Computed values

* ordered Si0.5Sn0.5 (P6_3mc), -2% (0001) biaxial strain: HSE volume per atom 26.3 A^3/atom
* Mg4STe3 (Cm): HSE computed smallest direct gap 2.789 eV, harmonic mean of the directional hole effective masses 0.469 m₀
* InCuNiNb (F-43m), lattice fixed to that of HfNiCuIn: r²SCAN (remark: without LO-TO splitting) maximum zone-center phonon frequency (no LO-TO splitting) 171 cm-1
* Y2NS (R3m): AM05 volume per atom 17.4 A^3/atom
* MgO2 (magnesium peroxide) (Pnnm): HSE volume per atom 9.6 A^3/atom
* PbPtAsO6 (P312): SG4 volume per atom 12.7 A^3/atom
* GaCoMn2 (F-43m), +3.6% (001) biaxial strain: GGA-PBEsol (remark: doubtful) volume per atom 11.8 A^3/atom
* VZr5C6 (P-3m1), lattice fixed to that of Ta5VC6: r²SCAN electron-phonon resistivity at 300 K 53.3 micro-ohm cm